Relaxed structures from a DFT study of a free-standing (100) film of 8 cation layers cut from rock salt (Fm-3m) MgO; 2×2 cell, with 2 H2O taken up on each face per 35 Å² cell

They can include metastable forms, forms that only their symmetry keeps from distorting, and reference structures, such as a clean host or a free molecule. Many lattices were held, and may come from another functional. Learned potentials proposed many of the starting structures, and made any amorphous part.

A film (8 H, 32 Mg and 36 O atoms), relaxed in r2SCAN+rVV10:
76
Lattice="5.9211 0 0 0 5.9211 0 0 0 34" pbc="T T F"
H 2.193 1.808 7.004
H 0.664 4.241 7.057
H 1.395 0.437 7.27
O 1.427 1.441 7.452
O 1.088 4.885 7.626
H 0.172 5.642 8.631
Mg 1.563 4.371 9.531
O 5.838 0.054 9.566
Mg 1.515 1.545 9.552
O 2.983 0.004 9.687
Mg 4.397 1.532 9.718
O 2.985 2.96 9.679
O 5.887 2.98 9.696
Mg 4.393 4.405 9.737
Mg 2.944 0.005 11.743
O 1.468 1.474 11.742
Mg 0.013 2.966 11.746
O 1.473 4.452 11.744
O 4.452 1.471 11.771
Mg 2.944 2.961 11.77
O 4.449 4.456 11.778
Mg 0.016 5.92 11.796
O 0.003 0.002 13.865
O 2.957 0.003 13.856
Mg 1.48 1.483 13.857
Mg 4.441 1.482 13.855
O 0.002 2.963 13.856
O 2.958 2.962 13.852
Mg 1.481 4.443 13.856
Mg 4.44 4.444 13.857
Mg 0 0.002 15.953
Mg 2.96 0.002 15.95
O 1.481 1.483 15.952
O 4.44 1.483 15.951
Mg 0.001 2.963 15.95
Mg 2.961 2.962 15.952
O 1.482 4.442 15.952
O 4.44 4.442 15.95
O 0 0.001 18.045
O 2.962 0.002 18.046
Mg 1.481 1.483 18.044
Mg 4.442 1.483 18.047
O 0 2.964 18.045
O 2.962 2.963 18.047
Mg 1.481 4.443 18.047
Mg 4.442 4.443 18.045
Mg 0 0.003 20.141
Mg 2.962 0.003 20.14
O 1.478 1.483 20.132
O 4.445 1.484 20.141
Mg 0.002 2.963 20.14
Mg 2.961 2.963 20.142
O 1.479 4.443 20.141
O 4.445 4.443 20.145
O 2.953 0.015 22.219
Mg 1.465 1.48 22.201
O 2.95 2.952 22.226
Mg 4.458 4.442 22.227
O 0.008 0.012 22.253
Mg 4.459 1.485 22.254
O 0.013 2.955 22.255
Mg 1.468 4.447 22.251
O 4.419 1.485 24.31
Mg 3.006 3.012 24.279
O 4.417 4.44 24.318
O 1.515 4.46 24.302
Mg 3.009 5.886 24.26
O 1.564 1.534 24.431
Mg 5.887 3.026 24.445
Mg 5.839 5.852 24.466
H 1.31 1.201 25.366
O 0.393 0.445 26.371
O 0.053 2.922 26.545
H 0.086 1.918 26.727
H 0.817 5.722 26.941
H 5.21 3.289 26.996
